DFT results

formula & space group & functional & result \\
\hline
Tm5Pt3 & P63/mcm & r2SCAN meta-GGA & E_form -1.16 eV atom⁻¹ \\
tetragonal Mn2CoPd9 & P4/mmm, no. 123 & r2SCAN meta-GGA & E_form -0.24 eV atom⁻¹ \\
In3CrF6 & Fm-3m & r²SCAN+U & F 2p orbital occupancy per atom 5.6; barycentre of the filled part of the F 2p band referenced to the valence band edge Ev -4.90 eV \\
hexagonal Tm2Fe12P7 & P-6, no. 174 & r2SCAN meta-GGA & DOS at the Fermi level 0.52 per eV per atom \\
KLiBe2Cl6 & R-3 & r²SCAN+rVV10 & electric field gradient Vzz at K -0.52 ×10²¹ V/m²; (Vxx − Vyy)/Vzz at the K site 0.00; magnitude of e²qQ/h at the K site 0.759 MHz; highest ν_NQR(K) 0.379 MHz; electric field gradient Vzz at Li 0.00 ×10²¹ V/m²; electric field gradient Vzz at Be 0.98 ×10²¹ V/m² \\
Sc2CoCuSn2 & P3m1 & r2SCAN meta-GGA & volume per atom 18.9 Å3/atom \\
monoclinic Sr2Ir2In & C2/c, no. 15 & r2SCAN meta-GGA & C_abs/V of a small sphere in water (400–700 nm) 15 μm²/μm³; C_abs/V of a small sphere in water (700–1350 nm) 6.0 μm²/μm³ \\
monoclinic LiSr3MoO6 & C2/c, no. 15 & r²SCAN+U & C46 -2.4 GPa \\
LaSnTe3 & C2/m & r²SCAN+rVV10 & C44 1.5 GPa; C55 14.0 GPa; C66 20.6 GPa; C15 -1.9 GPa; C25 -0.6 GPa; C35 8.4 GPa \\
orthorhombic V2RuIr5 & Amm2, no. 38 & r2SCAN meta-GGA & compression modulus 342 GPa \\
Ba2TaAs3 & Cmce & r²SCAN+rVV10 & ⟨V_Bader⟩(Ba) 29.5 Å^3; ⟨V_Bader⟩(Ta) 18.2 Å^3; ⟨V_Bader⟩(As) 38.7 Å^3 \\
tetragonal CsRbK2OCl2 & I4mm, no. 107 & r²SCAN+rVV10 & Cs 5p orbital occupancy per atom 5.9; barycentre of the filled part of the Cs 5p band referenced to the valence band edge Ev -9.32 eV; Rb 4p orbital occupancy per atom 6.0; barycentre of the filled part of the Rb 4p band referenced to the valence band edge Ev -12.05 eV; K 3p orbital occupancy per atom 6.0; barycentre of the filled part of the K 3p band referenced to the valence band edge Ev -13.68 eV \\
monoclinic K3Sm2ErO6 & C2/m, no. 12 & r2SCAN meta-GGA & dNN(Er–O) 2.29 Å; dNN(Sm–O) 2.37 Å; dNN(K–O) 2.77 Å \\
monoclinic La4RhSi & C2/c, no. 15 & r2SCAN meta-GGA & plasma frequency 2.20 eV; RMS Fermi velocity 2.78 ×10⁵ m/s; resistivity–mean free path product (ρλ) 30.0 ×10⁻¹⁶ Ω m²; minimum plasma frequency 1.83 eV; largest principal plasma frequency 2.57 eV; ρ0λ along the best axis 22.5 ×10⁻¹⁶ Ω m² \\
tetragonal ordered SrCu2Sb1.5As0.5 & P-4m2, no. 115 & r2SCAN meta-GGA & reflectance (λ = 450 nm) 44 %; reflectance (λ = 550 nm) 35 %; reflectance (λ = 633 nm) 30 %; reflectance (λ = 650 nm) 31 % \\
tetragonal CeCrN2H & P4/mmm, no. 123 & r²SCAN shifted to the HSE06 gap & n(0) 4.14; high-frequency dielectric constant 17.1; real refractive index (589 nm) 4.65; double refraction at long wavelengths 0.285; refractive-index anisotropy at 589 nm 0.934; direct-transition absorption onset at α = 1 × 10⁴ cm⁻¹ 1.41 eV \\